compound	case	functional	remark	result
neutral O atom interacting with a neutral Ne atom in vacuum	lowest unrestricted SCF solution located	scalar-relativistic MP2	unlike r2SCAN's	net number of unpaired spins (0.2 Å apart) 0.00; net number of unpaired spins (0.45 Å apart) 2
defective α-AlF3(01-12) surface with one AlF3 added as an ad-unit	reaction Al(HCOO)3* → Al(HCOO)3(g) at the added Al atom (originally bonded to 5 F), surface area of 1.92 nm² per cell	HSE06-D3(BJ)//r2SCAN+rVV10	not checked against measurements; a state may be metastable	desorption energy of the etch product 3.79 eV